First-principles data

1. the aqueous conversion of [In(C2H6O7P2)(OH)(H2O)3] (octahedral, singlet, ligand bound by 2 phosphoryl O, protonated at alcohol O and phosphoryl O ×2) to [In(C2H6O7P2)(OH)(H2O)4] (octahedral, singlet, ligand bound by 1 phosphoryl O, protonated at alcohol O and phosphoryl O ×2), balanced by liquid water; ligand, in any protonation state: 1-hydroxyethane-1,1-diphosphonate: r²SCAN-D4/SMD//B3LYP-D4 with no outer waters (remark: not checked against measurements) standard Gibbs energy change at 25 °C 19.0 kJ/mol
2. BH3 on clean Ge(100)-p(2×2) with buckled dimers, coverage 0.78 per nm², intact: r²SCAN+rVV10 (remark: this method missed its lab check) adsorption energy (against half a free B2H6 molecule) -0.41 eV